Simulation summary

DD-r2SCAN predicts that the vacancy-lutetium pair (V_O–Lu_Hf) in monoclinic hafnium oxide (on the O site with 3 Hf neighbours at a mean 2.08 Å, net spin 0 μB at charge +1 and 1 μB at charge 0, in a metastable form at charge 0) has a mass-weighted displacement ΔQ between the charge states (+1/0) of 3.67 amu^½ Å and a largest displacement of an atom between the charge states (+1/0) of 0.27 Å. r2SCAN+rVV10 predicts that the band of the antisymmetric Mo-Cl stretch of Cl bonded to Mo (the higher in wavenumber of 2 such; one mode per cell) at the reacting site before the step O-MoCl4* + AlMe3 → O-MoMeCl3* + AlMe2Cl (earlier: MoCl5 binds at O-H and loses Cl as HCl) on hydroxylated (101) face of α-cristobalite SiO2 with 4.9 OH nm⁻² present as single silanols (1.6 nm² cell) (remark: not checked against measurements) has an infrared intensity (per cell, field normal to the surface) of 0.3 km/mol.